Calculated properties

| Formula | Space group | System | Theory | Remark | Result |
|---|---|---|---|---|---|
| B₁₃C₂ | R-3m | - | HISS | - | density of states within about 0.4 eV of the Fermi level 0.171 states/eV per atom; elastic constant C11 564.9 GPa; elastic constant C12 124.0 GPa; elastic constant C13 75.25 GPa; elastic constant C33 495.9 GPa; elastic constant C44 -3.57 GPa |
| As₂C₆Cl₂S₄ | P2₁/c | - | rVV10 | - | density of states within about 0.4 eV of the Fermi level 0.100 states/eV per atom |
| Cu₄La₃Pd₄ | Immm | +1% uniaxial strain along [100] | DFT-PBEsol | - | density of states within about 0.4 eV of the Fermi level 0.454 states/eV per atom; energy relative to the unstrained cell 0.505 meV/atom; uniaxial stress, positive in tension 0.904 GPa |
| AlAuSc | P-62c | -1.6% biaxial strain in the (10-10) plane | AM05 | - | density of states within about 0.4 eV of the Fermi level 0.433 states/eV per atom |
| Fe2Co2Pd4As3P | Fmm2 | +2.4% shear strain between [010] and [001] | r2SCAN+rVV10 | - | density of states within about 0.4 eV of the Fermi level 0.740 states/eV per atom; energy relative to the unstrained cell 0.670 meV/atom; shear stress 0.691 GPa |
| Se₁₀Ti₄Zr | P-3m1 | at 3 GPa | r2SCAN+rVV10 | - | density of states within about 0.4 eV of the Fermi level 0.294 states/eV per atom |
| Pt7Ni4 | P-1 | - | TM | doubtful: the average over energy may be far from the value at the Fermi level itself, and can even change the other way | density of states within about 0.4 eV of the Fermi level 1.266 states/eV per atom |
| ZrSnPtSe3Te3 | Cm | +2.4% biaxial strain in the (100) plane, other dimensions held | rVV10 | - | density of states within about 0.4 eV of the Fermi level 0.325 states/eV per atom; energy relative to the unstrained cell 11.31 meV/atom; mean in-plane stress, positive in tension 2.621 GPa |
| Ni6Al5Si | Cmmm | - | optB86b-vdW | - | density of states within about 0.4 eV of the Fermi level 0.382 states/eV per atom |
| In₇Ni₄Rh₂Sn | Pm | - | SG4 | - | density of states within about 0.4 eV of the Fermi level 0.670 states/eV per atom |
| AuMn₃N | P-4m2 | +1.5% biaxial strain in the (110) plane | DFT-PBEsol | - | density of states within about 0.4 eV of the Fermi level 0.920 states/eV per atom; largest spin moment on one atom 2.990 μB; energy relative to the unstrained cell 3.941 meV/atom; mean in-plane stress, positive in tension 3.788 GPa |
| USn3 | P4/mmm | - | DFT-r2SCAN | - | density of states within about 0.4 eV of the Fermi level 0.690 states/eV per atom; largest spin moment on one atom 2.493 μB |
| Co₃CuTi₈ | C222 | - | DFT-r2SCAN | - | density of states within about 0.4 eV of the Fermi level 1.323 states/eV per atom |
| In₃P₆Sc₂Y | P3m1 | - | MGGAC | - | density of states within about 0.4 eV of the Fermi level 0.111 states/eV per atom |
| CoO₆RuSr | P-31m | - | DFT-PBEsol | - | density of states within about 0.4 eV of the Fermi level 0.567 states/eV per atom; spin polarisation near the Fermi level -28.21 %; largest spin moment on one atom 1.129 μB |
| Al₅Ni₆Pb | Cmmm | - | optB86b-vdW | - | density of states within about 0.4 eV of the Fermi level 0.407 states/eV per atom |